| compound | system | functional | remark | reaction energy of the ligand's uptake [eV] |
|---|---|---|---|---|
| fluorinated α-Al2O3(0001), with 10.2 F per nm² | reaction Al* + NH3(g) → Al(NH3)* at a top Al atom (originally bonded to 3 F and 3 O), in a rebuilt form of the surface, 1.37 nm² cell | rev-vdW-DF2//r2SCAN+rVV10 | not checked against measurements; a state may be metastable; the starting site has a lower form; the surface has many rebuilt forms, and lower ones may exist | -2.11 |